Computed values

amorphous Al2O3 with 7.2 OH per nm², reaction O-H* + MoCl5 → O-MoCl4* + HCl at a full inhibitor layer of hexafluoroacetylacetone (enol) (bound by Hhfac + OH* → C5HO2F6* + H2O; 2.7 per nm²), 1.11 nm² cell, gas at 10 Pa by transition-state theory on optB88-vdW//r²SCAN+rVV10 (remark: not checked against measurements; one patch of a glass that a learned potential made; the slab has a lower form; with estimated vibrations) => activation energy of the reaction from the adsorbed state, from the local Arrhenius slope at 400 °C 2.43 eV, decadic logarithm of the rate coefficient in s⁻¹ for reaction out of the adsorbed state at 400 °C -7.8, log10 of the back-reaction rate constant in s⁻¹ at 400 °C 9.5, log10 of the reactive sticking coefficient at 400 °C -20.6
isolated neutral Co–Pt atom pair, lowest electronic state found, classical scattering by the repulsive part of the potential, by centre-of-mass energy by scalar-relativistic r²SCAN (remark: not checked against measurements) => momentum-transport cross section for collisions at 100 eV 4.17 Å², momentum-transport cross section for collisions at 300 eV 2.73 Å², momentum-transport cross section for collisions at 1000 eV 1.59 Å², momentum-transport cross section for collisions at 3000 eV 0.897 Å²
am-InGaZnO4, O atom (neighbours Ga at 1.88 Å (which has 5 O), Zn at 2.00 Å (5 O), In at 2.10 Å (5 O), In at 2.17 Å (5 O)), defect-free, quenched sample 1, 1 eV broadening, energy scale calibrated to ZnO's measured peak by LAK with a full core hole on r²SCAN geometries (remark: not checked against measurements; a learned potential made the glass) => O K-edge absorption intensity at the top of peak 1 of 3 (as a cross section) 0.65 Mb, maximum cross-section σ_max of O K-edge absorption peak 2 of 3 1.02 Mb, σ_abs at the 3rd of 3 O K-edge peaks 1.02 Mb
Br-covered Ir(111) at a coverage of 3.9 Br atoms/nm², starting from the clean surface, 0.76 nm² cell by r²SCAN+rVV10 (remark: this method missed its lab check on level shifts) => electronic work function 4.68 eV, work function shift with respect to the unmodified surface -0.97 eV
interstitial N2 in an amorphous In–Ga–Zn oxide with atomic ratio In:Ga:Zn = 10:1:1, at a site beside a void where it rests at charge 0 as an N2 molecule, with N bonded to Zn at 2.26 Å, and N bonded to no metal, Fermi level at the conduction band minimum, against N2 gas by DD-PBE0 (remark: a learned potential made the glass; not checked against measurements; without dispersion; one site in one model) => ΔEf (charge 0) 0.75 eV
single Fe atom on S-deficient freestanding monolayer 1T-HfS2, with a closest pair of S atoms removed from the top and bottom surfaces by RPBE on r²SCAN+rVV10 geometries (remark: not checked against measurements; assumes that the spin changes freely) => cross-layer diffusion barrier starting at the landing site 1.67 eV
amorphous ZrO2, one He atom, at one cell's lowest site, centred 2.34 Å from the nearest atom of the undisturbed glass, closest contact He to O 2.43 Å by PBE0-D3(BJ) on r²SCAN+rVV10 geometries (remark: not checked against measurements; a learned potential made the glass) => dissolution energy (referenced to the free gas, negative if favorable) 0.20 eV
reaction TaF5* + Al* → TaF4* + AlF* on Al-terminated Al3Ta(110) by rev-vdW-DF2 (remark: this method puts whole depositions too far uphill) => energy change of the surface reaction, each species adsorbed on its own 0.10 eV
N_O in amorphous In-Ga-Zn-O (In:Ga:Zn = 2:1:2), at an O site originally bonded to Zn at 1.96 Å, In at 2.10 Å, In at 2.18 Å, In at 2.33 Å, Fermi level at the conduction band minimum, against ½N2 and ½O2 by HSE06 (remark: a learned potential made the glass; not checked against measurements, and a related check on crystals missed; one site in one model; may include the glass's own relaxation; includes a lasting rearrangement of the glass) => ΔEf (charge +1) 4.83 eV
HCHO* dissociation to HCO* + H* on the RhAl(110) surface exposing both Al and Rh by optB88-vdW//rev-vdW-DF2 (remark: the same calculation in rev-vdW-DF2 missed its lab check) => activation energy from the adsorbed reactant 0.51 eV, transition-state energy relative to the gas-phase reactant -0.73 eV
zinc-blende indium(III) phosphide (space group F-43m, #216), K at the In position by HSE06 (remark: a further charge may be stable) => highest stable charge q 0.00 e, lowest stable charge state -2 e
one HCl molecule on free-standing monolayer h-BN with a ten-atom hole (two fused rings) whose 8 rim atoms each carry one H, the relaxed defect's two sides differ, and one is called the upper by HSE06-D3(BJ) on r²SCAN+rVV10 geometries (remark: r2SCAN+rVV10 missed its lab check on the few such cases measured) => adsorption energy (in its physisorption well on the upper side, negative if bound) -0.213 eV, adsorption energy (in its physisorption well on the way out below, negative if bound) -0.207 eV
Hf0.5Zr0.5O2:Si (polar orthorhombic, Pca2_1) with Si on 3.12% of cation sites and 1.56% of O sites vacant, the vacancies uncompensated, stress-free, one quasi-random Zr16Hf15SiO63 cell, uniform polarization reversal through the tetragonal structure by LDA (remark: the same calculation in r2SCAN+rVV10 missed its lab check; real films switch at far lower fields) => intrinsic switching field from the maximum slope of the energy path, forward 11.4 MV/cm, intrinsic coercive field for backward switching, from the steepest slope of the energy path 7.5 MV/cm
bare W(110), reaction Hf(NMe2)4 → C8H23HfN4* + H* (by C-H scission; Hf(NMe2)4 = tetrakis(dimethylamido)hafnium) at a full inhibitor layer of aniline (bound by aniline → C6H6N* + ½ H2; 2.0 per nm²), 1.48 nm² cell, gas at 10 Pa by transition-state theory on r²SCAN+rVV10 (remark: not checked against measurements; with estimated vibrations) => log10 of the back-reaction rate constant in s⁻¹ at 250 °C 3.3, log10 of the reactive sticking coefficient at 250 °C -5.2
gas-phase dissociative electron attachment e⁻ + AlMe2(nBu) → AlMe(nBu)⁻ + CH3 by r²SCAN-D4//ωB97X-D3(BJ) (remark: not checked against measurements) => Eth (thermochemical, 0 K) 2.47 eV
N(CH3)3/Rh(111), 1.01 nm² cell by RPBE//rev-vdW-DF2 => average chemisorption or physisorption energy per adsorbate at 1.0 per nm², negative if bound -0.10 eV, average chemisorption or physisorption energy per adsorbate at 2.0 per nm², negative if bound 0.13 eV, average chemisorption or physisorption energy per adsorbate at 3.0 per nm², negative if bound 0.35 eV
molybdenum disilicide (space group I4/mmm, #139), (101)-oriented surface, outer planes as cut: Si/Si/Mo/Si at depths of 0.0/1.0/2.0/3.0 Å, axes: 3.2 × 3.2 × 7.9 Å by optB88-vdW//rev-vdW-DF2 (remark: not checked against measurements) => surface energy γ (at mid-range chemical potentials) 2.65 J m-2
HCOOH* → COOH* + H* on Ru(0001) precovered with 9.8 CO/nm², 1.02 nm² cell by r²SCAN+rVV10//rev-vdW-DF2 (remark: the same calculation in rev-vdW-DF2 missed its lab check on clean surfaces' barriers; any barrier to entering the layer is left out) => transition-state energy relative to the gas-phase reactant -0.40 eV
Ta:ZrO2, tetragonal P42/nmc, 12.5% cation-site substitution with 3.12% cation-site vacancies as charge compensation, stress-free, one quasi-random Zr27Ta4O64 cell by r2SCAN (remark: not checked against measurements; the tetragonal cell is distorted, and is tetragonal only on average) => one third of the trace of the optical dielectric tensor 5.09
first intermediate in the aqueous cleavage of the Al-O bond of Al(OH)2(H2O)-OSi(OH)3 (a cluster model of a silicate of Al) by HO2⁻ (keeping its O-O bond), 3 further explicit waters, etchant at 1 mol/L, a path on which the metal first binds the new group; at this point: with the bond whole and a new group other than water on the metal by B3LYP-D4/C-PCM => interatomic distance r(Al-O) for the bond to the departing group 1.748 Å
clean TiN(100), MoO2Cl2 adsorbed on a full inhibitor layer of acetylacetone (enol) (bound by Hacac → C5H7O2* + ½ H2; 3.4 per nm²), 1.78 nm² cell by r²SCAN+rVV10 (remark: not checked against measurements; the adsorbed precursor is ionized, so this holds only at about one per cell) => molecular E_ads, negative for exothermic adsorption -1.09 eV
the aqueous cleavage of the Zr-O bond of Zr(OH)3-OSi(OH)3 (a cluster model of a silicate of Zr) by HF2⁻, 3 further explicit waters, etchant at 1 mol/L, a path on which the metal first binds the new group by PBE0-D3(BJ)/SMD//B3LYP-D4 (remark: this method missed its lab check; includes the metal's uptake of water; the metal may hold too few waters; forms with a further bridge, which can be much lower, were left out) => free energy of intermediate 3 with respect to the isolated reactants at 25 °C (bond not yet cleaved, metal bearing a new group other than water) -63.5 kJ/mol, free energy of the Zr–O bond-breaking transition state TS4 relative to the isolated reactants at 25 °C -46.3 kJ/mol, product-complex free energy at 25 °C, referenced to the free reactants -69.5 kJ/mol
Pt3Ta (space group Pmmn, #59), r2SCAN structure, axes a < c < b by r²SCAN with spin–orbit coupling + Boltzmann transport with a constant mean free path (remark: the same calculation in r2SCAN missed its lab check; so anisotropic that a polycrystal's value can lie far from the mean) => initial slope dρ_H/dB of the ordinary Hall resistivity for B ∥ a at 295 K (negative if electron-like) 5.23 ×10⁻¹⁰ m³/C, weak-field ordinary Hall coefficient at 295 K with the magnetic field along the b axis 1.46 ×10⁻¹⁰ m³/C, normal Hall coefficient at 295 K in a weak magnetic field parallel to c (negative for n-type conduction) 1.78 ×10⁻¹⁰ m³/C, direction-averaged initial slope dρ_H/dB of the ordinary Hall resistivity at 295 K (negative if electron-like) 2.83 ×10⁻¹⁰ m³/C
gas-phase reaction TeCl2 → TeCl + Cl by a collision-limit estimate on ωB97M-V//PBE0-D3(BJ) (remark: not checked against measurements; spin-orbit coupling is treated only roughly) => log10 of the upper-bound first-order rate constant (s⁻¹) in the high-pressure limit at 200 °C -11.4, log10 of the upper-bound first-order rate constant (s⁻¹) in the high-pressure limit at 300 °C -6.7, log10 of the upper-bound first-order rate constant (s⁻¹) in the high-pressure limit at 400 °C -3.3